Formula & Space group & Case & Functional & Result \\
\hline
Rb2AgBiCl6 & I4/m & S substituting for Cl (4-fold site), 1 in 18 & DFT-HSE06 & calculated gap between filled and empty levels 0.000 eV \\
CuHgF5 & No. 2 & - & LC-ωPBE & calculated gap between filled and empty levels 7.195 eV; largest spin moment on one atom 1.224 μB \\